First-principles data

Q: What does r2SCAN give for ScIn(BO3)2 in R-3 (at 300 K)?
A: The frequency below which heat is carried (50%) is 82 cm-1 and the frequency below which heat is carried (90%) is 224 cm-1.

Task: estimate the r2SCAN result for huntite-type dysprosium aluminum borate.
Answer: rms displacement at 298 K (O, c) 0.079 Å and rms displacement at 298 K (O, perpendicular to c) 0.068 Å

Q: What does r2SCAN give for BiScO$_{3}$ (bismuth scandate) in R3c?
A: The electronic permittivity is 5.43, the ionic permittivity is 29.7, the refractive index is 2.33, the birefringence is 0.070, the reflectance below the gap is 0.160 and the electronic polarisability is 9.82 Å³ per formula unit.

Task: estimate the r2SCAN+rVV10 result for MgGa$_{2}$S$_{4}$ (magnesium thiogallate) in R$\bar{3}$m.
Answer: rms displacement at 298 K (Mg, c) 0.129 Å, rms displacement at 298 K (Mg, perpendicular to c) 0.110 Å, rms displacement at 298 K (Ga, c) 0.115 Å, rms displacement at 298 K (Ga, perpendicular to c) 0.095 Å, rms displacement at 298 K (S, c) 0.113 Å and rms displacement at 298 K (S, perpendicular to c) 0.100 Å

Task: estimate the r2SCAN result for Ba2MgB6O12 in R-3.
Answer: strongest infrared line 1428 cm-1, strongest infrared line's intensity 6487 km/mol, total infrared intensity 16423 km/mol and highest polar longitudinal frequency 1539 cm-1

Task: estimate the r2SCAN result for Al$_{2}$O$_{3}$ (aluminum oxide) in Pna2$_{1}$.
Answer: largest shear thickness coupling k2 1.9 %, largest clamped film e31f 0.68 C/m² and largest harvesting figure 4.5 GPa

Q: What does r2SCAN+SOC give for silver zinc indium selenide (AgZnInSe$_{3}$) in Cm (remark: The undoped crystal's own electrons and holes change the coefficient by 10 μV/K or more up to 10¹⁹ per cm³ at 600 K and up to 10¹⁹ at 900 K, and the second set's often at heavier doping and lower temperature too. Those values, of which some even have their sign reversed, hang on the gap, and on giving electrons and holes the same relaxation time. r2SCAN usually makes a gap too narrow. HSE06 gives these bands a gap of 0.93 eV)?
A: The undoped Seebeck coefficient with scattering by density of states (300 K) is -614 μV/K, the undoped Seebeck coefficient with scattering by density of states (600 K) is -290 μV/K and the undoped Seebeck coefficient with scattering by density of states (900 K) is -190 μV/K.

Task: estimate the r2SCAN result for Ho2 O4 Se1 Si1 in Pbcm (at T = 300 K).
Answer: lattice thermal conductivity (a) 2.4 W/(m K), lattice thermal conductivity (b) 3.9 W/(m K) and lattice thermal conductivity (c) 2.2 W/(m K)

Task: estimate the r2SCAN result for γ-sodium aluminate (at T = 600 K).
Answer: lattice thermal conductivity within one 100 nm grain (a) 2.1 W/(m K), lattice thermal conductivity within one 100 nm grain (b) 2.1 W/(m K) and lattice thermal conductivity within one 100 nm grain (c) 3.0 W/(m K)

Q: What does r2SCAN give for magnesium tin oxide (Mg$_{2}$Sn$_{3}$O$_{8}$) in P6$_{3}$mc?
A: The refractive indices for light polarised (across c) is 1.932 and the refractive indices for light polarised (along c) is 1.755.

Task: estimate the r2SCAN result for Mg2Pb in Fm-3m (at 300 K).
Answer: frequency below which heat is carried in 100 nm grains (50%) 58 cm-1 and frequency below which heat is carried in 100 nm grains (90%) 186 cm-1

Q: What does r2SCAN+U give for Rb2CoF4 in I4/mmm?
A: The rms displacement along one axis at 0 K (Rb) is 0.049 Å, the rms displacement along one axis at 0 K (Co) is 0.042 Å and the rms displacement along one axis at 0 K (F) is 0.068 Å.

Task: estimate the HSE06+SOC result for holes in Cs2PSe5 in P-1.
Answer: Seebeck coefficient at 600 K (doping 1e+18 per cm³) 685 μV/K, Seebeck coefficient at 600 K (doping 1e+19 per cm³) 487 μV/K, Seebeck coefficient at 600 K (doping 1e+20 per cm³) 289 μV/K and Seebeck coefficient at 600 K (doping 1e+21 per cm³) 99 μV/K

Task: estimate the r2SCAN+SOC result for Ta4Ir5Sb5 in I-4 (remark: The undoped crystal's own electrons and holes change the coefficient by 10 μV/K or more up to 10¹⁸ per cm³ at 900 K, and the second set's often at heavier doping and lower temperature too. Those values hang on the gap, and on giving electrons and holes the same relaxation time. HSE06 gives these bands a gap of 1.53 eV).
Answer: undoped conductivity over relaxation time (a, 600 K) 0.00019 ×10¹⁸ per Ω m s, undoped conductivity over relaxation time (a, 900 K) 0.011 ×10¹⁸ per Ω m s, undoped conductivity over relaxation time (c, 600 K) 0.00037 ×10¹⁸ per Ω m s and undoped conductivity over relaxation time (c, 900 K) 0.023 ×10¹⁸ per Ω m s

Q: What does r2SCAN give for Zn$_{2}$P$_{2}$O$_{7}$ (zinc pyrophosphate) in P$\bar{1}$ (remark: has imaginary modes; without LO-TO splitting)?
A: The top optical phonon is 1137 cm-1.

Q: What does r2SCAN+rVV10 give for barium calcium sulfide (Ba$_{3}$CaS$_{4}$) in Cmmm?
A: The rms displacement at 298 K (Ba, a) is 0.097 Å, the rms displacement at 298 K (Ba, b) is 0.097 Å, the rms displacement at 298 K (Ba, c) is 0.095 Å, the rms displacement at 298 K (Ca, a) is 0.108 Å, the rms displacement at 298 K (Ca, b) is 0.106 Å and the rms displacement at 298 K (Ca, c) is 0.116 Å.

Task: estimate the r2SCAN result for monoclinic silver(I) thiocyanate.
Answer: vibrational free energy (50 K) 73 meV/atom, vibrational free energy (100 K) 68 meV/atom, vibrational free energy (200 K) 47 meV/atom, vibrational free energy (298 K) 18 meV/atom, vibrational free energy (600 K) -108 meV/atom and vibrational free energy (1000 K) -328 meV/atom

Q: What does r2SCAN give for alpha-OsP4 in P21/c?
A: The vibrational free energy (50 K) is 61 meV/atom, the vibrational free energy (100 K) is 60 meV/atom, the vibrational free energy (200 K) is 52 meV/atom, the vibrational free energy (298 K) is 36 meV/atom, the vibrational free energy (600 K) is -50 meV/atom and the vibrational free energy (1000 K) is -220 meV/atom.

Q: What does HSE06+SOC give for conduction-band electrons in chalcopyrite cadmium silicon phosphide?
A: The Seebeck coefficient at 300 K (doping 1e+18 per cm³) is -361 μV/K, the Seebeck coefficient at 300 K (doping 1e+19 per cm³) is -175 μV/K and the Seebeck coefficient at 300 K (doping 1e+20 per cm³) is -57 μV/K.

Task: estimate the r2SCAN result for HoNi4B in P6/mmm, no. 191.
Answer: plasma energy 3.7 eV, root mean square Fermi speed 0.42 ×10⁶ m/s, coupling weighted logarithmic mean phonon energy 18 meV, coupling weighted root mean square phonon energy 26 meV, lambda times mean square phonon energy 160 meV² and phonon energy below which half of lambda lies 17 meV

Task: estimate the r2SCAN result for Bi1 O6 Sb1 Zn2 in R3.
Answer: largest longitudinal e 2.16 C/m², largest longitudinal d 26.2 pC/N, largest shear d 22.4 pC/N, size of hydrostatic d 18.8 pC/N, largest longitudinal g 50.2 mV m/N and largest thickness coupling k2 8.7 %

Task: estimate the HSE06 result for ZrPN3 in C2/c.
Answer: electronic permittivity 6.15, refractive index 2.48, birefringence 0.172, reflectance below the gap 0.181 and electronic polarisability 8.33 Å³ per formula unit

Task: estimate the r2SCAN+rVV10 and r2SCAN result for Ti(N$_{3}$)Cl$_{3}$ (titanium azide trichloride) in P$\bar{1}$.
Answer: strongest infrared line 2210 cm-1, strongest infrared line's intensity 1104 km/mol, total infrared intensity 3457 km/mol and highest polar longitudinal frequency 2232 cm-1

Task: estimate the HSE06+SOC result for Ba2 Ca2 O1 P2 in I4/mmm.
Answer: undoped Seebeck coefficient (a, 600 K) -174 μV/K, undoped Seebeck coefficient (a, 900 K) -176 μV/K, undoped Seebeck coefficient (c, 600 K) -211 μV/K and undoped Seebeck coefficient (c, 900 K) -167 μV/K

Q: What does r2SCAN and r2SCAN+rVV10 give for Na3ErCl6 in P21/c?
A: The electronic permittivity is 2.69, the refractive index is 1.64, the birefringence is 0.009, the reflectance below the gap is 0.059, the electronic polarisability is 20.7 Å³ per formula unit and the highest polar longitudinal frequency is 301 cm-1.

Q: What does HSE06 give for potassium sodium selenide (KNaSe) in Pnma?
A: The electronic permittivity is 3.62, the refractive index is 1.90, the birefringence is 0.007, the reflectance below the gap is 0.097 and the electronic polarisability is 9.15 Å³ per formula unit.

Q: What does r2SCAN+U give for potassium uranium zirconium oxide (K$_{3}$U$_{2}$ZrO$_{9}$) in P3m1?
A: The rms displacement along one axis at 0 K (K) is 0.059 Å, the rms displacement along one axis at 0 K (U) is 0.024 Å, the rms displacement along one axis at 0 K (Zr) is 0.032 Å and the rms displacement along one axis at 0 K (O) is 0.066 Å.

Task: estimate the r2SCAN+U+rVV10 result for CdI2-type vanadium diiodide (at T = 300 K).
Answer: lattice thermal conductivity (a) 11 W/(m K), lattice thermal conductivity (b) 11 W/(m K) and lattice thermal conductivity (c) 0.97 W/(m K)

Task: estimate the r2SCAN+rVV10 result for Ba3GdInS6 in R-3c (at 600 K).
Answer: cubic forces at classical thermal displacements percent of harmonic 25, four phonon percent of heat carrying phonons scattering 7 and tunnelling percent of conductivity 24

Q: What does r2SCAN give for DyAl in Pbcm?
A: The highest phonon energy is 43 meV.

Task: estimate the r2SCAN+SOC result for conduction-band electrons in calcium hafnium oxide (Ca$_{2}$Hf$_{7}$O$_{16}$) in R$\bar{3}$.
Answer: Seebeck coefficient at 300 K (doping 1e+18 per cm³) -731 μV/K, Seebeck coefficient at 300 K (doping 1e+19 per cm³) -532 μV/K, Seebeck coefficient at 300 K (doping 1e+20 per cm³) -334 μV/K and Seebeck coefficient at 300 K (doping 1e+21 per cm³) -129 μV/K

Q: What does r2SCAN give for Ag1 In1 Se1 Te1 in Cc?
A: The band edge's slope at 300 K (conduction edge at a fixed lattice) is -0.06 meV/K, the band edge's zero point shift (conduction edge at a fixed lattice) is -11 meV and the band edge's shift at 300 K (conduction edge at a fixed lattice) is -24 meV.